Q: What does LAK on r2SCAN geometries give for a Zn atom (bonded to 4 O at 1.91 to 2.03 Å) in amorphous InGaZnO4 (defect-free, quenched sample 3) (remark: such values missed their lab check; a learned potential made the glass)?
A: The C_Q (e²qQ/h) of ⁶⁷Zn is 17.4 MHz.